We ran optB88-vdW//rev-vdW-DF2 on Rh(CH2CHCH2)3 adsorbed on Rh(211) precovered with 7.9 O per nm² (1.78 nm² cell) (remark: the same calculation in rev-vdW-DF2 missed its lab check on clean surfaces; an adsorbed state may be short-lived; it may split as it lands; it binds differently on the clean surface) and found that its change in adsorption energy relative to the clean surface (positive = weaker binding) is 2.17 eV.
When SiH3 adsorbed on Ni/Si-terminated NiSi(111) precovered with 1.9 Me-amd per nm² (1.54 nm² cell, Me-amd: N,N'-dimethylacetamidinate) is calculated with rev-vdW-DF2 (remark: this method missed its lab check on clean surfaces; the layer rearranges into a higher form than its reference, and a lower one may exist; the search may have missed a lower arrangement of the layer; the clean surface's cell may differ in width), the change in adsorption energy relative to the clean surface (positive = weaker binding) is 0.18 eV.
When SiH₃ adsorbed on Ru(101̄5) with an O precoverage of 8.9 nm⁻² (1.35 nm² surface supercell) is calculated with r²SCAN+rVV10//rev-vdW-DF2 (remark: the same calculation in rev-vdW-DF2 missed its lab check on clean surfaces; the layer rearranges into a higher form than its reference, and a lower one may exist; an adsorbed state may be short-lived; the search may have missed a lower arrangement of the layer), the change in adsorption energy relative to the clean surface (positive = weaker binding) is 0.55 eV.
When MoOCl₃ adsorbed on Mo(110) with an Si precoverage of 10.7 nm⁻² (1.12 nm² surface supercell) is calculated with rev-vdW-DF2 (remark: this method missed its lab check on clean surfaces; the surface itself rearranges; an adsorbed state may be short-lived; it may split as it lands), the change in adsorption energy relative to the clean surface (positive = weaker binding) is 2.98 eV.
We ran optB88-vdW//rev-vdW-DF2 on Cu(hfac)(cod) adsorbed on Al-terminated θ-CuAl2(001) precovered with 13.7 H per nm² (1.83 nm² cell, cod: 1,5-cyclooctadiene, hfac: hexafluoroacetylacetonate) (remark: the same calculation in rev-vdW-DF2 missed its lab check on clean surfaces; the surface itself rearranges; the layer rearranges into a higher form than its reference, and a lower one may exist; an adsorbed state may be short-lived; it may split as it lands; a bond is so stretched that an adsorbate may be little more than its pieces; may include a further rebuilding of the surface; it binds differently on the clean surface) and found that its change in adsorption energy relative to the clean surface (positive = weaker binding) is -0.05 eV.
When CH₂OH adsorbed on a (111) iridium surface already carrying 1.9 ethylcyclopentadienyl ligands per square nanometer (1.61 nm² surface supercell) is calculated with rev-vdW-DF2 (remark: this method missed its lab check on clean surfaces; the clean surface's cell may differ in width), the change in adsorption energy relative to the clean surface (positive = weaker binding) is 0.19 eV.
When Si₃H₈ on Si-precovered (13.4 nm⁻²) Ni-terminated δ-Ni₂Si(100), b<a<c (1.05 nm² surface supercell) is calculated with optB88-vdW//rev-vdW-DF2 (remark: the same calculation in rev-vdW-DF2 missed its lab check on clean surfaces; an adsorbate has partly split; it may split as it lands; it binds differently on the clean surface), the change in adsorption energy relative to the clean surface (positive = weaker binding) is 2.50 eV.
We ran RPBE//rev-vdW-DF2 on RhCl(CO) adsorbed on Si-terminated RhSi(011) (MnP type, axes b < a < c) carrying 3.8 preadsorbed Cl per nm² (1.58 nm² surface supercell) (remark: the same calculation in rev-vdW-DF2 missed its lab check on clean surfaces; an adsorbed state may be short-lived) and found that its change in adsorption energy relative to the clean surface (positive = weaker binding) is 0.34 eV.